{"compound": "Ti2BiNaO6", "space_group": "P4mm, tetragonal", "method": "r2SCAN", "formation energy [eV/atom]": -2.64}
{"compound": "TaS2IBr", "space_group": "P-1, triclinic", "method": "r²SCAN+D3(BJ)", "formation energy [eV/atom]": -0.99}
{"compound": "GaIn2P2As", "space_group": "P3m1, trigonal", "method": "PET-OMAD-S (machine-learned potential)", "formation energy [eV/atom]": -0.21}
{"compound": "GaOsNbBe", "space_group": "F-43m, cubic", "method": "r2SCAN", "formation energy [eV/atom]": -0.22}
{"compound": "Ba2MgSeO6", "space_group": "Fm-3m", "method": "PBEsol", "formation energy [eV/atom]": -2.15}
{"compound": "ZrNbS2Te2", "space_group": "Cm, monoclinic", "method": "rVV10", "formation energy [eV/atom]": -0.98}
{"compound": "Au2SbSn", "space_group": "Pm, monoclinic", "method": "LDA", "remark": "doubtful: it includes the strain energy of another functional's geometry", "formation energy [eV/atom]": -0.13}
{"compound": "Zn3Hg3S5Se", "space_group": "P3m1, trigonal", "method": "LDA", "remark": "doubtful: it includes the strain energy of another functional's geometry", "formation energy [eV/atom]": -0.53}
{"compound": "TiCdSeO6", "space_group": "P312, trigonal", "method": "PBEsol", "formation energy [eV/atom]": -1.59}
{"compound": "TiZnAl", "space_group": "P-6m2", "method": "SevenNet-l3i5 (machine-learned potential)", "formation energy [eV/atom]": -0.37}
{"compound": "IrAsTe", "space_group": "Pca21, orthorhombic", "method": "optB88-vdW", "remark": "doubtful: it includes the strain energy of another functional's geometry", "formation energy [eV/atom]": -0.26}
{"compound": "SrHOCl", "space_group": "P63mc, hexagonal", "method": "r²SCAN+D3(BJ)", "formation energy [eV/atom]": -2.40}